First-principles data

Ba2CuAu in P63/mmc, no. 194 by r2SCAN+D4 => density of electronic states g(E) within roughly 0.2 eV on either side of the Fermi level 0.647 states/eV per atom
PbHg2ZnTe4 in Pmm2, no. 25 by r²SCAN (remark: without LO-TO splitting) => highest-frequency Γ mode without LO–TO splitting 188 1/cm
Ta2VN3 in Ima2, no. 46 by r²SCAN => electron-phonon coupling strength λ 0.126, average distance an electron travels between collisions at room temperature 23.42 nm
ordered ZnSe0.4Te0.6 in R3m, no. 160 by r²SCAN (remark: doubtful) => c-axis component of the lattice thermal conductivity tensor at room temperature 7.285 W m⁻¹ K⁻¹
NaCd2AlS4 in I-42m, no. 121 by MACE-MPA-0 (machine-learned potential) (remark: without LO-TO splitting) => highest-frequency Γ mode without LO–TO splitting 414 1/cm
Mg4BiSbAs2O12 in Amm2, no. 38 by r²SCAN => electron band mass 0.82 m_e
Zr2NiSi2 in P4/mbm by r²SCAN => mass density 6.148 g/cm³, mean nearest-neighbor separation 2.508 Å, lattice parameter along the a axis 6.243 Å, lattice parameter c 4.121 Å, mean Ni-site bond distance (CN = 4) 2.430 Å
NbVNi2 in Imma, no. 74 by r²SCAN => average distance from V to its 14 nearest neighbors 2.776 Å
Ba4SrN2S2 in C2/m by SevenNet-0+D3(BJ) (machine-learned potential) => bulk modulus B 35 GPa
Rh2ZnGa in P4/mmm, no. 123 by HSE => elastic stiffness coefficient c13 145.1 GPa, elastic stiffness coefficient c33 298.4 GPa, elastic stiffness coefficient c44 106.6 GPa, Hill-averaged Poisson ratio 0.294, polycrystalline P-wave velocity 5.572 km s⁻¹, speed of sound (shear waves, polycrystal) 3.009 km s⁻¹
In4Ni4BiSb3 in P-43m by DFT-LDA (remark: doubtful: it includes the strain energy of another functional's geometry) => alloy formation enthalpy from the F-43m parent compounds InNiSb and InNiBi 1.180 meV/atom
Sr2CoZnO2Se2 in P3m1, no. 156 by CHGNet 0.3.0+D3(BJ) (machine-learned potential) (remark: not the ground state) => elastic stiffness coefficient c44 23.74 GPa, Hill-averaged Poisson ratio 0.364, polycrystalline P-wave velocity 3.937 km s⁻¹, speed of sound (shear waves, polycrystal) 1.822 km s⁻¹, ΘD (elastic) 224.8 K
GaBNP in Pmc21, no. 26 by BEEF-vdW => cell volume per atom 12.1 Å³/atom
CaCuMgSi2 in I-4m2, no. 119, in the CaAgMgSi2 lattice by GGA-PBEsol => softest optical mode frequency at q = 0 (negative if unstable) 106.9 1/cm
HfPtSi in P-62m, no. 189 by PET-OMAD-S (machine-learned potential) (remark: without LO-TO splitting) => highest-frequency Γ mode without LO–TO splitting 367 1/cm
RbH2I in Pmmn, on the lattice of CsH2I by HSE06+D3 (remark: without LO-TO splitting) => highest-frequency Γ mode without LO–TO splitting 4336 1/cm